First-principles data

crystal & symmetry & case & theory & remark & initial-state contribution to the Be 1s core-level shift relative to substitutional Be on the Si site in charge state -2 [eV] & Be 1s XPS shift due to final-state effects (referenced to beryllium substituting for silicon in the -2 charge state) [eV] \\
\hline
4H-SiC & P63mc & B on C's site next to Be on Si's site, 4H polytype, charge -1, on the C site with 4 Si at 1.89 Å and the Si site with 4 C at 1.89 to 1.90 Å, atom: Be with 3 C at 1.80 Å, part of the defect & r²SCAN ΔSCF & such values missed their lab check, which had only other elements; functionals differ on Be's initial-state shifts & 0.84 & 0.22 \\